Calculated properties

Formula; Symmetry; System; Theory; Remark; Result
tetragonal Cd₂SSe₂Zn; I4̄m2; -; DFT-PBEsol; -; hole conductivity effective mass (directional harmonic mean) 0.178 m_0
tetragonal PbTiO3; P4mm; -; DFT-PBEsol; -; hole conductivity effective mass (directional harmonic mean) 0.470 m_0
tetragonal ClCsHK; P4mm; uniaxial [001] strain of +1.2%; DFT-PBEsol; doubtful; hole conductivity effective mass (directional harmonic mean) 1.097 m_0
rhombohedral ordered Sc₀.₆In₀.₄N; R3̄m; (0001) biaxial strain, ε = -1.5%; DFT-PBEsol; -; "hole conductivity effective mass (directional harmonic mean) 0.400 m_0; energy relative to the unstrained structure 7.904 meV/atom; ⟨σ∥⟩ (tension positive) -7.141 GPa"
trigonal ordered Mg₀.₂₅Zn₀.₇₅O; P3m1; (0001) biaxial strain, ε = -1.2%; RPBE; doubtful: the differences between the cells may be largely numerical noise or rounding; hole conductivity effective mass (directional harmonic mean) 0.872 m_0
orthorhombic Ba₂O₆SnTi; Amm2; uniaxial [001] strain of +1.5%; DFT-PBE; doubtful; hole conductivity effective mass (directional harmonic mean) 1.110 m_0
rhombohedral Li₂O₆SbTa; R3; -; SCAN; -; hole conductivity effective mass (directional harmonic mean) 2.154 m_0
monoclinic Br₄PdPt; Pc; -; GLLB-SC; doubtful; hole conductivity effective mass (directional harmonic mean) 1.023 m_0
rhombohedral ordered Ga₀.₇₅Al₀.₂₅N; R3̄m; (0001) biaxial strain, ε = +0.75%; rVV10; doubtful; hole conductivity effective mass (directional harmonic mean) 0.731 m_0
tetragonal LuS₄V; I4₁/amd; -; DFT-r2SCAN; -; hole conductivity effective mass (directional harmonic mean) 1.127 m_0
RbAlSiO4; P63; -; DFT (LDA); doubtful; hole conductivity effective mass (directional harmonic mean) 1.827 m_0
monoclinic GaO₃Y; C2/m; -; DFT-r2SCAN; -; hole conductivity effective mass (directional harmonic mean) 2.475 m_0
orthorhombic stannous bromide (SnBr₂); Pnma; -; rev-vdW-DF2; doubtful; hole conductivity effective mass (directional harmonic mean) 1.831 m_0
orthorhombic ordered Al₀.₄Sc₀.₆N; Immm; -; DFT-PBEsol; -; hole conductivity effective mass (directional harmonic mean) 0.406 m_0
orthorhombic STO (SrTiO₃); Imma; -; DFT-PBEsol; -; hole conductivity effective mass (directional harmonic mean) 1.482 m_0
rhombohedral InO₃Sc; R32; -; optB88-vdW; doubtful; hole conductivity effective mass (directional harmonic mean) 1.404 m_0
In3AlO6; R3; -; DFT-PBE; -; hole conductivity effective mass (directional harmonic mean) 2.492 m_0
trigonal C₈HfSi₇; P3m1; -; GFN1-xTB (tight binding); -; "hole conductivity effective mass (directional harmonic mean) 1.431 m_0; C11 355.8 GPa; C12 112.5 GPa; C13 81.06 GPa; C33 380.8 GPa"
rhombohedral ordered AlP₀.₅Sb₀.₅; R3m; uniaxial [0001] strain of -3%; GLLB-SC; -; hole conductivity effective mass (directional harmonic mean) 0.259 m_0
hexagonal MoSe₂Te₂W; P6̄m2; -; DFT (LDA); doubtful; hole conductivity effective mass (directional harmonic mean) 0.990 m_0
orthorhombic N₈Sn₆Sr; Imm2; -; DFT-PBE; doubtful; hole conductivity effective mass (directional harmonic mean) 1.823 m_0
monoclinic GeO₇Sc₂Si; Cm; (001)-plane biaxial strain: +1.6%, cell clamped out of plane; DFT-PBEsol; doubtful; hole conductivity effective mass (directional harmonic mean) 2.849 m_0
SnSi5C6; P3m1; -; PBE+D3; -; hole conductivity effective mass (directional harmonic mean) 0.622 m_0
orthorhombic ordered Hf₀.₂₅Zr₀.₇₅O₂; Cmmm; at a pressure of 4 GPa; DFT-PBEsol; doubtful; hole conductivity effective mass (directional harmonic mean) 0.697 m_0
BAs; F-43m; on the lattice of BP; DFT-PBEsol; -; hole conductivity effective mass (directional harmonic mean) 0.229 m_0
rhombohedral HgPb₃S₄; R3̄m; -; DFT-PBEsol; -; hole conductivity effective mass (directional harmonic mean) 0.516 m_0
marcasite-type ruthenium diarsenide; Pnnm; -; DFT-PBE; -; hole conductivity effective mass (directional harmonic mean) 0.287 m_0
GeSi2O6; C2; +4.5% shear strain between [100] and [010]; GLLB-SC; doubtful; hole conductivity effective mass (directional harmonic mean) 4.012 m_0
rhombohedral BiCl₁₂Cs₄Nb; R3̄m; -; DFT-PBEsol; -; hole conductivity effective mass (directional harmonic mean) 3.286 m_0
Al2AsSb; F-43m; -1.5% biaxial strain in the (001) plane, other dimensions held; DFT-PBEsol; -; "hole conductivity effective mass (directional harmonic mean) 0.198 m_0; energy relative to the unstrained structure 5.296 meV/atom; ⟨σ∥⟩ (tension positive) -2.187 GPa"
tetragonal AsB₄Sb₃; P4̄m2; -; DFT-PBE; -; hole conductivity effective mass (directional harmonic mean) 0.210 m_0
hexagonal AlAs₆B₅; P6̄m2; -; PBE+D3(BJ); -; hole conductivity effective mass (directional harmonic mean) 0.427 m_0